First-principles data

Q: What does GGA-PBEsol give for the (11-20) surface of CsAgSnCl6 in P312 (6.8 Å film)?
A: The ionization potential (IP) is 6.55 eV.

Task: estimate the r²SCAN result for O4 Si1 Zn2 in R-3.
Answer: static relative permittivity 6.9
As measured, it has a static permittivity of 6.6 (willemite, ceramic, millimetre-wave frequency).